{"compound": "Lu3ScS4", "space_group": "Pm-3m", "system": "neutral S vacancy (next to 6 Lu), 32 atoms per supercell", "method": "r²SCAN", "density of states within about 0.4 eV of the Fermi level [states/eV per atom]": 0.481}